Calculated properties

RPBE//rev-vdW-DF2 gives the reaction Al(CH3CH(CH2)CH3)2(Cp)* → Al(CH3CH(CH2)CH3)2* + (Cp)* on Al/Ni-terminated NiAl(110) (remark: this method puts whole depositions too far uphill) a reaction energy (each species adsorbed separately) of -0.56 eV. r2SCAN+rVV10 gives MoCl<sub>5</sub> on TiN(111) capped by 1 ML O in the N lattice sites of the next layer (molecular adsorption, coverage 1.08 nm⁻²) (remark: not checked against measurements; an idealized termination; a bond of the surface opens) an adsorption energy (negative if bound) of -1.86 eV.